First-principles data

MgRuPdIn (space group F-43m) was studied in DFT-PBEsol, where its density of electronic states g(E) within roughly 0.2 eV on either side of the Fermi level equals 0.424 states/eV per atom and its avg. Fermi velocity v_F equals 5.491 10⁵ m/s. Within DFT-PBEsol, Al₂RuGa₃ (space group No. 166) is found to have a heat of formation of -0.06 eV atom⁻¹.